According to r2SCAN meta-GGA, the (10-11) surface of 4H-BaGeO3 in P63/mmc has a surface energy σ of 0.74 J/m². According to r2SCAN+rVV10, NaLi3TiTeSe3(101) in #19 has a surface energy σ of 0.37 J/m². According to r2SCAN meta-GGA, TlCu3Al4O12(301) in #204 (remark: may be polar) has a surface energy σ of 1.72 J/m². According to r2SCAN+rVV10, Bi2OF4(100) in #15 has a surface energy σ of 0.49 J/m². At the r2SCAN meta-GGA level, the (11-1) surface of Rb2PbS3 in C2/m shows a surface energy σ of 0.15 J/m². At the r2SCAN meta-GGA level, Zr2Sn(11-21) in #189 shows a surface energy σ of 1.57 J/m². At the r2SCAN+U level, CuNi4O5(120) in #58 shows a surface energy σ of 1.27 J/m². According to r2SCAN+rVV10, Ba4P2S(100) in #122 (remark: may be polar) has a surface energy σ of 0.83 J/m². According to r2SCAN meta-GGA, Ba2Pd3PtTl2In2(013) in #6 has a surface energy σ of 0.71 J/m². At the r2SCAN+rVV10 level, the (11-2) surface of Y4In2Se7 in C2/m (remark: perhaps lowered by a distortion) shows a surface energy σ of 0.71 J/m². According to r2SCAN meta-GGA, Cu3HfTa3O12(0001) in #161 has a surface energy σ of 1.15 J/m². According to r2SCAN meta-GGA, orthorhombic BaNb2O6(011) in #20 has a surface energy σ of 0.95 J/m². At the r2SCAN meta-GGA level, the (30-31) surface of CaNi2Rh3 in P6/mmm (no spin) shows a surface energy σ of 1.91 J/m². According to DFT (PBEsol), La2Au(001) in #62 has a surface energy σ of 0.90 J/m². At the r2SCAN+rVV10 level, CNS2F5(021) in #2 shows a surface energy σ of 0.11 J/m². At the DFT (PBEsol) level, Ta2NiOs2Rh(010) in #51 (spin polarization neglected) shows a surface energy σ of 2.86 J/m². At the r2SCAN meta-GGA level, Hf2BN(0001) in #166 shows a surface energy σ of 2.66 J/m². At the r2SCAN meta-GGA level, Li2FeAlO4(110) in #20 shows a surface energy σ of 1.22 J/m². At the r2SCAN+rVV10 level, RbReO4(121) in #60 shows a surface energy σ of 0.26 J/m². At the r2SCAN meta-GGA level, GeO2(100) in #60 shows a surface energy σ of 1.34 J/m². According to r2SCAN meta-GGA, RhPb2(100) in #140 has a surface energy σ of 0.55 J/m². According to r2SCAN+rVV10, K9Sc6Sb7Se24(001) in #12 (remark: may be polar) has a surface energy σ of 0.57 J/m². At the r2SCAN meta-GGA level, the (010) surface of AgCuZnSiS4 in Pc shows a surface energy σ of 0.31 J/m². At the r2SCAN meta-GGA level, the (101) surface of Na3LiCd4Al4P8 in P1 shows a surface energy σ of 0.57 J/m². At the r2SCAN+D4 level, the (0001) surface of Sb8Te3 in R-3m shows a surface energy σ of 0.15 J/m². At the r2SCAN meta-GGA level, the (010) surface of LiTiSiO4 in Pnma shows a surface energy σ of 1.04 J/m². At the r2SCAN+rVV10 level, the (310) surface of Ca3MgSe4 in Pm-3m shows a surface energy σ of 0.68 J/m². According to r2SCAN meta-GGA, Cu2ZrSe3(20-1) in #12 has a surface energy σ of 0.22 J/m². At the r2SCAN meta-GGA level, Hf5Hg3N3(0001) in #160 shows a surface energy σ of 0.95 J/m². According to r2SCAN meta-GGA, Ta2Ir2GaAs(111) in #122 (remark: may be polar) has a surface energy σ of 2.37 J/m². According to r2SCAN+rVV10, pseudobrookite Sc2TiO5(110) has a surface energy σ of 1.03 J/m². At the r2SCAN meta-GGA level, Zr3N4(130) in #63 shows a surface energy σ of 1.61 J/m².